With r2SCAN+rVV10, we obtain for Cd3SeS2 (space group Fdd2) an electron density-of-states effective mass of 0.13 m_0, an effective density of states in the conduction band at room temperature of 1.2e+18 cm⁻³, a CB1–CB2 separation of 1.93 eV, an effective mass of a hole (m*h) of 0.85 m_0, a hole density-of-states effective mass of 1.8 m_0 and an effective density of states for holes at room temperature of 5.9e+19 cm⁻³.
Calculations on Ba₂AlGeP (space group P2₁/m, no. 11) with r2SCAN+rVV10 yield an electron density-of-states effective mass of 1.6 m_0, an effective density of states in the conduction band at room temperature of 5.2e+19 cm⁻³, a CB1–CB2 separation of 0.00 eV, an effective mass of a hole (m*h) of 0.29 m_0, a hole density-of-states effective mass of 0.73 m_0 and an effective density of states for holes at room temperature of 1.6e+19 cm⁻³.